PBEsol run on WC-type tantalum carbide (11-20) surface (#187), 9.1 Å film finished: WF = 4.17 eV; vs experiment: TaC (Fm-3m): work function = 3.7 eV (approximate, in vacuum)
PBEsol run on WSn2 (P6222), (0001) surface, 12.5 Å film finished: WF = 4.10 eV
PBEsol run on monoclinic CoGeNiSi (100) surface (#4), 13.5 Å film finished: WF = 4.68 eV
PBEsol run on orthorhombic In3P2Sb (010) surface (#44), 6.5 Å film finished: WF = 4.63 eV
rev-vdW-DF2 run on trigonal C5Ge (11-20) surface (#156), 6.9 Å film finished: WF = 5.22 eV
PBE run on Pt2Mo-type Ni2V (001) surface, 7.5 Å film finished: WF = 4.55 eV
PBEsol run on trigonal AlCuNi (11-20) surface (#156), 4.0 Å film finished: WF = 4.45 eV
PBEsol run on NiO (Fm-3m), (001) surface, 10.2 Å film (remark: doubtful) finished: WF = 4.73 eV; vs experiment: NiO (Fm-3m): work function = 6.3 eV (photoemission spectroscopy)
PBE+rVV10L run on W2Mo2STe7 (Pm), sheet, 1 layer (remark: doubtful) finished: WF = 4.44 eV
PBE run on orthorhombic manganese phosphide (001) surface (#62), 5.8 Å film finished: WF = 5.05 eV
r2SCAN run on GeSSe, I substituting for S in a sheet, 1 in 12 (remark: doubtful) finished: WF = 5.81 eV
r2SCAN run on orthorhombic NiGe (Pnma), (001) surface, 5.7 Å film finished: WF = 4.50 eV